Calculated properties

When polar orthorhombic (Pca21) Hf0.25Zr0.75O2 with Ga on 6.25% of the cation sites and compensating vacancies on 1.56% of the O sites (stress-free, one quasi-random Zr23Hf7Ga2O63 cell) is calculated with r2SCAN+rVV10, the effective coordination of Ga atoms is 4.9, the mean bond length at Ga sites is 1.958 Å, the effective coordination of Zr atoms is 6.5, the mean bond length at Zr sites is 2.138 Å, the effective coordination of Hf atoms is 6.6 and the mean bond length at Hf sites is 2.127 Å. We ran r2SCAN+rVV10 on the reaction Zn-O + H2 → Zn-H + H-O of one molecule with one Zn-O bond in a-Zn₂SiO₄ (at one 1.94 Å bond picked as typical, with the attacked Zn bonded to 4 O, and the leaving O to 1 Si and 2 Zn at angles of 101° and 134° to the bond) (remark: a learned potential made the glass; other bonds change too; reducing the cations instead may be far more favourable) and found that its change in zero-point energy from the isolated gas molecule and empty glass to the transition state is 0.11 eV and its change in zero-point energy on reaction (from the free molecule and the empty glass) is 0.23 eV. When the reaction Mg* + 2 F* + SiCl4(g) → Mg vacancy + MgFCl(g) + SiFCl3(g) at a top Mg atom (originally bonded to 3 O and 3 F) on fluorinated MgO(111), with 13.1 F per nm² (1.22 nm² cell) is calculated with ωB97M-V//r2SCAN+rVV10 (remark: r2SCAN+rVV10 missed its lab check on which materials etch), the overall energy of reaction per atom etched is 6.23 eV. When the first transition state in the aqueous cleavage of the Si-H bond of SiH2(NH2)-H (a cluster model of hydrogen-rich nitride or polysilazane) by HF2⁻ (3 further explicit waters, etchant at 1 mol/L, associative path; at this point: Si-F forms) is calculated with B3LYP-D4/C-PCM, the distance between the central Si and the leaving H is 1.503 Å, the imaginary-mode frequency νi (magnitude) is 99 cm-1, the forming Si–F bond distance is 2.232 Å and the angle between the forming bond and the leaving-group bond is 176 °. When the reaction Ti(NMe2)3* → Ti(NMe2)2* + NMe2* (further dissociation; following Ti(NMe2)4 → Ti(NMe2)3* + NMe2*; the grafted Ti is bonded to three Ta of the surface) on clean Ta(110) (1.23 nm² cell) is calculated with rev-vdW-DF2//r2SCAN+rVV10 (remark: not checked against measurements; a structure isn't fully relaxed; the starting surface has a lower form), the forward reaction barrier, Ea,fwd is 0.67 eV. When the dissociation of adsorbed HCOOH to adsorbed HCOO and H on Ru(101̄5) with 1.8 preadsorbed acetylacetonate ligands per nm² (1.69 nm² cell, acac: acetylacetonate) is calculated with rev-vdW-DF2 (remark: this method missed its lab check on clean surfaces' barriers; the barrier may be far too high, as the path may not begin at the reactant's lowest pose; the clean surface's value is doubtful; the clean surface's cell may differ in width), the ΔETS relative to the clean surface (gas-phase reference for both) is -0.28 eV. When interstitial H in amorphous In-Ga-Zn oxide (In:Ga:Zn = 2:2:1) is calculated with HSE06 (relaxed in HSE06) + transition-state theory with r2SCAN prefactors (remark: a learned potential made the glass; the activation energy is too high, to judge by measurements), the standard deviation among samples of the activation energy of the defect diffusivity D, charge +1, 100 to 400 °C is 0.14 eV. We ran r2SCAN ΔSCF on r2SCAN+rVV10 geometries on a Hf atom (in C8H23HfN4; bonded to 4 N, and to C of the surface) of reacted Hf(NMe2)4 (split into C8H23HfN4 (on C) and H (on C)) on diamond(100)-2×1, clean, symmetric-dimer model (coverage 0.99 per nm²) (remark: its lab check passed, but had no case like this; its calibration, in a metal, may not carry over; other products may be lower; less sure for a transition metal in a compound) and found that its Hf 4f7/2 binding energy (referenced to the vacuum level of the adsorbate-free surface, calibrated to one measured line) is 20.65 eV. We ran HSE06-D3(BJ)//r2SCAN+rVV10 on the reaction GaBr* + 2 F* → GaF2Br(g) at the added Ga atom (originally bonded to 6 F) on GaF₃(011̄2) with a single GaF₃ unit added (2.01 nm² cell) (remark: not checked against measurements) and found that its E_des of the etch product is 2.42 eV. When N on O's site in cubic Y2O3 (Ia-3) (net spin 1 μB at charge +2 and 0 μB at charge +1) is calculated with DD-r2SCAN (remark: one charge is never the lowest (negative U); the spin is unsure), the ΔQ in the one-dimensional configuration coordinate diagram (+2/+1) is 2.21 amu^½ Å and the ΔR_max between charge states +2 and +1 is 0.12 Å. We ran PBEsol on HSE06 geometries on the Cl-Ti pair (Cl_C–Ti_Si) in 4H-SiC (4H polytype, charge +2, spin 1/2, on the quasi-cubic site of C and the quasi-cubic site of Si, about Cs symmetry, nucleus: Ti with 4 C at 1.96 to 2.34 Å, 1 Cl at 2.42 Å and 1 Si at 2.62 Å, part of the defect and with the most spin) (remark: transition-metal guests' couplings missed their lab check; much of the isotropic part may be the PAW potential's error; the orbital term is left out, and may be large) and found that its isotropic hyperfine parameter a for ⁴⁷Ti is 21.8 MHz. When Si-H bond scission in SiF₃-H by HF₂⁻ with NH₄⁺ in water (3 further explicit waters, etchant at 1 mol/L, its parts already together, associative path) is calculated with PBE0-D3(BJ)/SMD//B3LYP-D4 (remark: this method missed its lab check; no saddle was found, so a constrained structure stands in for it), the G(TS1) − G(separated reactants) for Si–O bond formation with H transfer at 25 °C is 33.8 kJ mol⁻¹. We ran r2SCAN on HSE06 geometries on Mn on Hf's site in HfSiO4 (I41/amd) (charge -1, spin 2, about C2v symmetry, nucleus: O with 1 Si at 1.61 Å, 1 Hf at 2.07 Å and 1 Mn at 2.22 Å, 2.22 Å from the atom with the most spin, mean of 2 alike) and found that its oxygen-17 quadrupole coupling constant (QCC) is -2.77 MHz and its Voronoi atomic spin population ρ is 0.044 electrons. When Sr on La's site next to interstitial H in hexagonal La2O3 (P-3m1) (charge 0, atom: O with 1 H at 0.98 Å, 5 La at 2.72 to 2.95 Å and 1 Sr at 2.97 Å, 1.0 Å from the defect) is calculated with PBEsol ΔSCF on r2SCAN geometries (remark: such values missed their lab check), the O 1s core-level shift relative to the same site in the perfect crystal is 2.55 eV and the O 1s core-level binding energy shift relative to the average over O sites in the perfect crystal is 2.29 eV. When an In atom (neighbours O at 2.11, 2.19, 2.24, 2.39 and 2.45 Å; H at 1.77 Å; nearest metal In at 3.30 Å; 1.77 Å from the defect) at an O vacancy holding two H (charge 0; as two H on metals; the missing O was bonded to 2 In and 1 Zn; nearest metals Zn at 1.9 Å, In at 2.2 Å, In at 2.4 Å, Zn at 3.2 Å and In at 3.4 Å) in amorphous InZnO_x (In/Zn = 5/1) is calculated with DFT-r2SCAN (remark: not checked against measurements; a learned potential made the glass; the structure isn't a minimum in HSE06; with the core hole its sign may differ), the initial-state In 1s core-level shift (CLS) from the mean In binding energy in the defect-free film is 0.19 eV and the initial-state ΔBE(In 1s) vs. the same atom without the defect is -0.20 eV. When N trapped at a vacancy of Si in Mo₃Si (Pm3̄n, #223) (N next to 4 Mo, one Mo atom moved from its own site to a site of Si, including the vacancy's formation, N taken from N2 gas, removed Si referred to the pure element) is calculated with RPBE on rescaled r2SCAN geometries (remark: not checked against measurements), the solution energy without ZPE correction is 3.97 eV and the dissolution energy with r2SCAN zero-point correction is 3.99 eV.